At the PBE level, Ru<sub>3</sub>PtPdNi (space group Pmm2) ((001) in-plane biaxial strain of +2%) shows a lattice constant a of 2.746 Å, a length of lattice vector b of 3.935 Å, a lattice constant c of 7.890 Å, a ρ<sub>calc</sub> of 12.92 g/cm³, an average nearest-neighbor distance ⟨d<sub>NN</sub>⟩ of 2.544 Å and a minimum distance from Pd to its nearest neighbors of 2.566 Å.